{"compound": "LaPt5", "space_group": "P6/mmm", "system": "+3% biaxial strain in the (0001) plane, other dimensions held", "method": "DFT-PBEsol", "mean distance to the nearest neighbour [Å]": 2.792, "shortest distance from Pt to its first shell of neighbours [Å]": 2.711, "longest distance from Pt to its first shell of neighbours [Å]": 2.772}
{"compound": "InGaScAlO₆", "space_group": "Cm", "system": "-1.2% isotropic strain within the (001) plane", "method": "BLYP", "energy relative to the unstrained cell [meV/atom]": 3.173, "mean in-plane stress, positive in tension [GPa]": -3.422}
{"compound": "IrCuAl₂", "space_group": "P4/mmm", "system": "under 4 GPa", "method": "DFT-PBE", "density of states within about 0.2 eV of the Fermi level [states/eV per atom]": 0.270, "mean Fermi velocity [10⁵ m/s]": 7.114}
{"compound": "ordered Nb₀.₅Ta₀.₅", "space_group": "R3̄m", "method": "PET-OMat-S (machine-learned potential)", "formation energy [eV per atom]": 0.29}